Formula; Space group; Functional; Result
SrAg2SiS4; I-42m; r2SCAN, averaged at 300 K; average hole effective mass 0.472 m_e
hematite (Fe2O3); -; r2SCAN+U, averaged at 300 K; average hole effective mass 1.81 m_e
MgZn2As2; P-3m1; a calculation of effective masses (r2SCAN on HSE06's structure, without spin-orbit coupling); "average hole effective mass 0.80 m_e; conduction-band density of states effective mass 0.69 m_e; lightest principal electron mass 0.18 m_e; heaviest principal electron mass 0.20 m_e; energy of the next band above the CBM at the same k-point, relative to the CBM 1.46 eV; valence-band DOS effective mass 1.72 m_e"
AuAgI2; I-42d; r2SCAN+rVV10, averaged at 300 K; average hole effective mass 0.72 m_e
HgGa2Se4; C2/m; a calculation of effective masses (r2SCAN on HSE06+D3's structure, without spin-orbit coupling); "average hole effective mass 0.49 m_e; conduction-band density of states effective mass 0.13 m_e; lightest principal electron mass 0.10 m_e; heaviest principal electron mass 0.26 m_e; energy of the next band above the CBM at the same k-point, relative to the CBM 0.13 eV; valence-band DOS effective mass 1.91 m_e"
monoclinic NaSbS2; -; r2SCAN, averaged at 300 K; average hole effective mass 0.41 m_e
CuSi2I3; P-3m1; a calculation of effective masses (r2SCAN on HSE06+D3's structure, without spin-orbit coupling); "average hole effective mass 1.66 m_e; conduction-band density of states effective mass 1.30 m_e; lightest principal electron mass 0.21 m_e; heaviest principal electron mass 40.47 m_e; energy of the next band above the CBM at the same k-point, relative to the CBM 0.04 eV; valence-band DOS effective mass 2.20 m_e"
ZrPI; R-3m; r2SCAN, averaged at 300 K; average hole effective mass 0.56 m_e
BaHfN2; P4/nmm; PBE, averaged at 300 K; average hole effective mass 0.803 m_e
1T-ZrSe2; -; r2SCAN+D4, averaged at 300 K; average hole effective mass 0.56 m_e
Cd2P2Se6; R-3; r2SCAN, averaged at 300 K; average hole effective mass 1.23 m_e
AsTeI; P3m1; r2SCAN+rVV10, averaged at 300 K; average hole effective mass 0.60 m_e
CuAgI2; P-4m2; r2SCAN+D4, averaged at 300 K; average hole effective mass 1.26 m_e
NbBiO4; P2/c; r2SCAN, averaged at 300 K; average hole effective mass 0.92 m_e
PbSr3Se2S2; I4/mmm; a calculation of effective masses (r2SCAN on HSE06's structure, without spin-orbit coupling); "average hole effective mass 0.25 m_e; conduction-band density of states effective mass 0.57 m_e; lightest principal electron mass 0.16 m_e; heaviest principal electron mass 2.34 m_e; energy of the next band above the CBM at the same k-point, relative to the CBM 0.23 eV; valence-band DOS effective mass 0.96 m_e"
Se2S; P3m1; r2SCAN, averaged at 300 K; average hole effective mass 0.39 m_e
VCu2KSe4; Ama2; r2SCAN, averaged at 300 K; average hole effective mass 1.161 m_e
BiRhZr; F-43m; r2SCAN, averaged at 300 K; average hole effective mass 0.53 m_e
Mg2GeO4; Fd-3m; r2SCAN, averaged at 300 K; average hole effective mass 2.53 m_e
SrGeI4; P21/m; r2SCAN+rVV10, averaged at 300 K; average hole effective mass 3.09 m_e
MnTlIO6; P312; r2SCAN+U, averaged at 300 K; average hole effective mass 0.70 m_e
Sn2BaO3; R-3m; r2SCAN, averaged at 300 K; average hole effective mass 0.18 m_e
alamosite (PbSiO3); -; r2SCAN, averaged at 300 K; average hole effective mass 2.78 m_e
GaSr3N3; P63/m; r2SCAN+rVV10, averaged at 300 K; average hole effective mass 1.76 m_e
ArAs2; P63/mmc; r2SCAN+D4, averaged at 300 K; average hole effective mass 0.42 m_e
LiAlSi; F-43m; a calculation of effective masses (r2SCAN on HSE06's structure, without spin-orbit coupling); "average hole effective mass 0.25 m_e; conduction-band density of states effective mass 0.65 m_e; lightest principal electron mass 0.27 m_e; heaviest principal electron mass 0.27 m_e; energy of the next band above the CBM at the same k-point, relative to the CBM 0.87 eV; valence-band DOS effective mass 1.11 m_e"
TiK2TeO6; Fm-3m; r2SCAN, averaged at 300 K; average hole effective mass 1.86 m_e
Cd2SrSb2; P-3m1; r2SCAN+rVV10, averaged at 300 K; average hole effective mass 0.29 m_e
BiSI; P3m1; r2SCAN+D4, averaged at 300 K; average hole effective mass 1.07 m_e
LuSI; Pmmn; r2SCAN+D4, averaged at 300 K; average hole effective mass 0.59 m_e
BaTl2Br4; Pmmn; r2SCAN+rVV10, averaged at 300 K; average hole effective mass 0.88 m_e
CoSr2SeO6; Fm-3m; r2SCAN, averaged at 300 K; average hole effective mass 5.92 m_e